Calculated properties

formula & symmetry & case & functional & remark & result \\
\hline
La4Sc & - & (110) film, about 8 Å thick ({100} on the underlying cubic axes) & rev-vdW-DF2 & - & electronic density of states near the Fermi level (within about 0.2 eV) 1.828 states/eV per atom \\
CaScTaIr2 & - & (100) surface slab, approx. thickness 9 Å, Cu instead of the outermost Ir & r2SCAN & - & electronic density of states near the Fermi level (within about 0.2 eV) 0.693 states/eV per atom; spin polarisation near the Fermi level 10.97 %; maximum atom-resolved spin moment 0.595 μ_B \\
Ba2Y2Bi2S & I4/mmm & - & PBEsol & - & electronic density of states near the Fermi level (within about 0.2 eV) 0.950 states/eV per atom; Voigt–Reuss–Hill shear modulus 21.97 GPa; VRH Young's modulus 56.48 GPa; elastic constant C11 112.2 GPa; elastic constant C12 18.41 GPa; elastic constant C13 13.88 GPa \\
HfPd2Ag & P4/mmm & (110) surface plane, 7.2 Å thick layer & HSE06 & doubtful & electronic density of states near the Fermi level (within about 0.2 eV) 0.360 states/eV per atom \\
LaRuIn4 & - & (001) film, about 15 Å thick (on the ordered crystal's own axes), with Sn for the outermost In & MS-PBEl & - & electronic density of states near the Fermi level (within about 0.2 eV) 0.403 states/eV per atom \\
Ba2Ag & P-3m1 & - & r2SCAN+SOC & - & electronic density of states near the Fermi level (within about 0.2 eV) 1.062 states/eV per atom \\
MnRu5Al4 & P4/mmm & - & LDA & - & electronic density of states near the Fermi level (within about 0.2 eV) 0.753 states/eV per atom; spin polarisation near the Fermi level 22.11 %; maximum atom-resolved spin moment 2.341 μ_B \\
Sc2Pd4ZnIn & R-3m & (10-10) surface, 3.9 Å film & r2SCAN & - & electronic density of states near the Fermi level (within about 0.2 eV) 0.538 states/eV per atom \\
Hf2RhZn & P4/mmm & - & v2-sregTM & - & electronic density of states near the Fermi level (within about 0.2 eV) 0.589 states/eV per atom; mean Fermi velocity ⟨vF⟩ 4.249 10⁵ m/s \\
ordered Zr0.5Ti0.5Si & Pmn21 & (100) surface plane, 3.7 Å thick layer & PBEsol & - & electronic density of states near the Fermi level (within about 0.2 eV) 0.752 states/eV per atom \\
ordered Ca2AgIn0.5Ga0.5 & R-3m & (11-20) surface plane, 5.2 Å thick layer & HSE06 & doubtful & electronic density of states near the Fermi level (within about 0.2 eV) 0.481 states/eV per atom \\
Sc2S & P4/nmm & (110) surface, 10.2 Å film & r2SCAN & - & electronic density of states near the Fermi level (within about 0.2 eV) 0.738 states/eV per atom \\
Pd2P & Fm-3m & (111) surface plane, 19.6 Å thick layer & r2SCAN & - & electronic density of states near the Fermi level (within about 0.2 eV) 0.612 states/eV per atom \\
MoGeSi & P4/mmm & (110) surface plane, 9.2 Å thick layer & TM & - & electronic density of states near the Fermi level (within about 0.2 eV) 0.514 states/eV per atom \\
CaNiSi2 & P63/mmc & - & r2SCAN+rVV10 & - & electronic density of states near the Fermi level (within about 0.2 eV) 0.295 states/eV per atom \\
Ag2Te2Se & C2/m & - & TASK & - & electronic density of states near the Fermi level (within about 0.2 eV) 0.479 states/eV per atom \\